Computed values

calcium titanium phosphate [R-3, rhombohedral], temp. 300 K
functional: r²SCAN
ω at 90% κph accumulation: 321 cm-1